1. Sc5RhPd4 [P4/mmm]: r2SCAN formation energy from the elements -1.0 eV/atom
2. NaTiSe2 [C2/c]: PBEsol+DMFT calculated band gap 0.0 eV
3. trigonal Zr₆CO₂ [P-31m]: r²SCAN+rVV10 electronic density of states near the Fermi level (within about 0.2 eV) 0.778 states/eV per atom
4. orthorhombic CoAgCu₂ [Pmm2]: r2SCAN formation energy from the elements 0.2 eV/atom
5. orthorhombic KRhGeS₄ [Imma]: HSE06 (remark: doubtful: it includes the strain energy of another functional's geometry) formation energy from the elements -0.5 eV/atom
6. monoclinic Nb₂NiSb [P2₁/m]: r2SCAN θD from the mean sound velocity 297.5 K
7. rhombohedral Fe₇Mo₆ [R-3m]: PBEsol (remark: doubtful) formation energy from the elements -0.1 eV/atom
8. cubic AgAuSn [F-43m]: PBEsol mean atomic volume 22 Å3/atom
9. tetragonal Zr₂CrAu [P4/mmm]: MACE-MPA-0 (machine-learned potential) (remark: without LO-TO splitting) highest Γ-point phonon frequency 192 cm-1
10. monoclinic ordered Zr₀.₅Ti₀.₅AsSe [C2/c]: PBEsol electronic density of states near the Fermi level (within about 0.4 eV) 0.210 states/eV per atom, energy relative to the ordered Imm2 structure 3.377 meV atom⁻¹
11. B19 NbPt: r2SCAN mean atomic volume 16 Å3/atom
12. tetragonal ordered CsZn₀.₅Cd₀.₅As [P-4m2]: r2SCAN (remark: doubtful: the gap is so narrow that the bands may be inverted) electron band mass 0.20 mₑ